Crystal, Space group, Functional, Result
MnPa2SeS4, C2/m, DFT-r2SCAN, "unsigned on-site spin magnetic moment (Mn, w/ SOC) 4.29 Bohr magnetons; unsigned on-site spin magnetic moment (Pa, w/ SOC) 0.59 Bohr magnetons"
FeCo3Ir4, I4/mmm, DFT-r2SCAN, "unsigned on-site spin magnetic moment (Fe, w/ SOC) 3.08 Bohr magnetons; unsigned on-site spin magnetic moment (Ir, w/ SOC) 0.17 Bohr magnetons; net spin magnetic moment including spin–orbit interaction 0.06 μB per formula unit"